Simulation summary

hexagonal La2O3 [P-3m1], Y_{La}–Al_{La}, 0 charge state, slightly distorted from Cs to C1 symmetry; PBEsol at r2SCAN's lattice; mean distance from Al to 4 O neighbours (for the defect's Al): 1.810 Å
amorphous In-Ga-Zn oxide (In:Ga:Zn = 1:4:1), In atom (bonded to 5 O; to 6 O without the defect; 3.43 Å from the defect) at interstitial H (charge -1; as H on metal; nearest metals Zn at 1.7 Å, In at 1.8 Å, Ga at 2.8 Å, Ga at 2.9 Å and Ga at 3.4 Å); r2SCAN meta-GGA (remark: such values missed their lab check, which had only other elements; a learned potential made the glass; usually not the lowest form at this charge); quadrupole coupling C_Q of ¹¹⁵In: -346 MHz; field-gradient asymmetry η: 0.71